According to r²SCAN+rVV10, C22H17P (space group P21) has a mean Bader basin volume (C) of 11.5 Å³, a mean Bader basin volume (H) of 6.5 Å³ and a mean Bader basin volume (P) of 15.4 Å³.

According to r²SCAN, intermetallic La3Pd2Sn4 (space group C2/m, No. 12) has a permittivity at 633 nm (ε1) of 2.7 and a permittivity at 633 nm (ε2) of 15.